DFT results

## ZnInF3(021) surface in Cmcm, orthorhombic, F termination above InF, from the bulk band edges
HSE06 results
ionization energy: 4.90 eV

## B6As in R-3m, (0001) surface, ending in 3 B over As, from the bulk band edges
HSE06 results
ionization energy: 6.85 eV

## ordered Ge0.3125Si0.6875(010) surface in P1, triclinic, Ge termination above Ge, Si and Si, from the bulk band edges
r2SCAN results
ionization energy: 4.74 eV

## Cd3BeSe4(110) surface in P-43m, cubic, Se termination above 2 Cd, from the bulk band edges
HSE06 results
ionization energy: 6.27 eV

## Ag2SiS3(010) surface in Cc, monoclinic, S termination above SiS, from the bulk band edges
r2SCAN results
ionization energy: 5.76 eV

## BaCu2F8(001) surface in C2, monoclinic, F termination above F, from the bulk band edges
r2SCAN results
ionization energy: 9.24 eV

## MnW2Se2S4(100) surface in Pc, monoclinic, Se termination above Mn, from the bulk band edges
r2SCAN+rVV10 results
ionization energy: 4.80 eV

## IrP3O9(001) surface in P-1, triclinic, a half layer of Ir termination above O, from the bulk band edges
HSE06 results
ionization energy: 6.92 eV

## MoO3(11-20) surface in R3c, rhombohedral, 2 O termination above O, from the bulk band edges
r2SCAN results
ionization energy: 8.97 eV
measured: MoO3 (Pnma): ionisation energy = 9.5 eV

## Tl2Se3(11-1) surface in C2/c, monoclinic, Tl termination above Tl and Se, from the bulk band edges
r2SCAN+rVV10 results
ionization energy: 4.39 eV

## Ag2SnTe2S(100) surface in Cmc21, orthorhombic, Te termination above Ag, from the bulk band edges
r2SCAN+rVV10 results
ionization energy: 5.06 eV

## tetragonal LaVO4(100) surface in I41/amd, tetragonal, O termination above LaVO2, from the bulk band edges
HSE06 results
ionization energy: 8.32 eV

## Mn3Nb(PO4)4(01-1) surface in P1, triclinic, a half layer of O termination above P and O, from the bulk band edges
r2SCAN+U results
ionization energy: 7.60 eV

## Ba4TiAs4 in P-43n, (210) surface, ending in As (out of Ba5As2) over Ba, As, Ba2As (out of Ba5As), Ti, 4 Ba (out of Ba5As) and As, from the bulk band edges
r2SCAN+rVV10 results
ionization energy: 3.46 eV

## Sr3WO6(001) surface in P21/c, monoclinic, O termination above 2 Sr, from the bulk band edges
r2SCAN results
ionization energy: 4.73 eV

## C4H6DyFO6(001) surface in C2/m, monoclinic, 2 H termination above O and 2 O, from the bulk band edges
r2SCAN+rVV10 results
remark: 4f levels left out
ionization energy: 6.95 eV

## Ca2PO3N in Pnma, (100) surface, ending in O over Ca, from the bulk band edges
r2SCAN results
ionization energy: 4.01 eV

## ordered ZnSn0.5Si0.5P2(001) surface in I-4, tetragonal, a half layer of ZnSn termination above 2 P, from the bulk band edges
r2SCAN results
ionization energy: 4.78 eV

## HfO2 in Pca21, (210) surface, ending in HfO over HfO and O, from the bulk band edges
r2SCAN results
ionization energy: 7.01 eV

## double perovskite Ba2CaTeO6(100) surface, CaTeO4 termination above O, from the bulk band edges
r2SCAN results
ionization energy: 5.62 eV

## C28H22CuN8O6 in P-1, (010) surface, ending in H over O (out of CHO), H, half a plane of H, H, 2 N, C, CH (out of CHO) and O, from the bulk band edges
r2SCAN+rVV10 results
ionization energy: 5.62 eV

## TlYTe2(10-14) surface in R-3m, rhombohedral, Te termination above TlY, from the bulk band edges
HSE06 results
ionization energy: 4.07 eV

## Sc2V4O9 in P2/c, (010) surface, ending in 3 O over 4 O, from the bulk band edges
r2SCAN+U results
ionization energy: 5.25 eV

## PdSe2O5(110) surface in C2/c, monoclinic, SeO termination above 2 O, from the bulk band edges
HSE06 results
ionization energy: 6.20 eV